Computed values

CoSnF$_4$ (P$\bar{1}$) | r2SCAN+U+rVV10 | maximum local magnetic moment 2.62 μ_B | magnetisation μ$_{0M}$ 0.00 T | energy gain of the FM state over the most stable alternative spin configuration -5.4 meV per magnetic atom
Cu3MnO4 (C2/m) | r2SCAN+U (remark: the magnetic order is undecided) | maximum local magnetic moment 2.71 μ_B | magnetisation μ$_{0M}$ 0.00 T | energy gain of the FM state over the most stable alternative spin configuration -40 meV per magnetic atom
Sc3VO6 (R-3) | HSE06 | maximum local magnetic moment 1.55 μ_B | magnetisation μ$_{0M}$ 0.20 T | energy gain of the FM state over the most stable alternative spin configuration 3 meV per magnetic atom
FeIn$_2$Se$_3$S (P4$_1$) | r2SCAN+rVV10 | maximum local magnetic moment 3.40 μ_B | magnetisation μ$_{0M}$ 0.00 T | energy gain of the FM state over the most stable alternative spin configuration -33 meV per magnetic atom
TaFeC (P4/mmm) | r²SCAN | maximum local magnetic moment 2.35 μ_B | magnetisation μ$_{0M}$ 0.00 T | modulus of the electron spin polarization P(E$_F$) 0.00 % | energy gain of the FM state over the most stable alternative spin configuration -8 meV per magnetic atom
Ni$_2$Ir$_2$S$_5$ (R$\bar{3}$m) | r2SCAN+rVV10 | maximum local magnetic moment 0.96 μ_B | magnetisation μ$_{0M}$ 0.07 T | modulus of the electron spin polarization P(E$_F$) 26 %
MgAl2RuO6 (R-3) | r²SCAN | maximum local magnetic moment 1.13 μ_B | magnetisation μ$_{0M}$ 0.00 T
Cu$_3$Co$_6$Se$_8$ (P$\bar{4}$m2) | r²SCAN | maximum local magnetic moment 2.19 μ_B | magnetisation μ$_{0M}$ 0.00 T | modulus of the electron spin polarization P(E$_F$) 0.00 % | energy gain of the FM state over the most stable alternative spin configuration -120.5 meV per magnetic atom
FeBeSi (P6$_3$/mmc) | r²SCAN | maximum local magnetic moment 1.42 μ_B | magnetisation μ$_{0M}$ 0.47 T | modulus of the electron spin polarization P(E$_F$) 5 % | energy gain of the FM state over the most stable alternative spin configuration 14.7 meV per magnetic atom
TiSbTe$_4$ (P3) | r2SCAN+rVV10 (remark: the magnetic order is undecided) | maximum local magnetic moment 0.08 μ_B | magnetisation μ$_{0M}$ 0.00 T | modulus of the electron spin polarization P(E$_F$) 5 % | energy gain of the FM state over the most stable alternative spin configuration 0.0 meV per magnetic atom
CaRuSb$_2$Te$_6$ (C2/m) | r²SCAN | maximum local magnetic moment 0.58 μ_B | magnetisation μ$_{0M}$ 0.00 T | modulus of the electron spin polarization P(E$_F$) 0.00 % | energy gain of the FM state over the most stable alternative spin configuration -27 meV per magnetic atom
Mg$_5$TiO$_6$ (P$\bar{3}$m1) | r²SCAN | maximum local magnetic moment 1.03 μ_B | magnetisation μ$_{0M}$ 0.00 T | energy gain of the FM state over the most stable alternative spin configuration -91 meV per magnetic atom
Ni2SnRuO6 (R3) | r2SCAN+U+rVV10 (remark: the magnetic order is undecided) | maximum local magnetic moment 1.67 μ_B | magnetisation μ$_{0M}$ 0.00 T
NdCoSi (I4$_1$md) | r²SCAN (remark: 4f moments left out) | maximum local magnetic moment 1.24 μ_B | magnetisation μ$_{0M}$ 0.00 T | modulus of the electron spin polarization P(E$_F$) 0.00 % | energy gain of the FM state over the most stable alternative spin configuration -11 meV per magnetic atom